First-principles data

formula & method & remark & ΔE_ads from the free atom (negative = exothermic) [eV] \\
\hline
single Co adatom on a 1-ML pseudomorphic Nb overlayer on Mo(110) & RPBE & the same calculation in r2SCAN+rVV10 missed its lab check on metal adatoms; functionals disagree on its spin; the added element's arrangement is assumed & -3.957 \\
a single Cu adatom on one layer of pseudomorphic Al on Ru(0001) & PBEsol & the same calculation in r2SCAN+rVV10 missed its lab check on metal adatoms; the added element's arrangement is assumed & -3.107 \\
single Mn atom adsorbed on monolayer 1T-HfS2 & r2SCAN+rVV10 & this method missed its lab check on metal adatoms; may depend on the cell and k-mesh & -2.396 \\
a single Cu adatom on Ir(110) & RPBE & the same calculation in r2SCAN+rVV10 missed its lab check on metal adatoms & -3.378 \\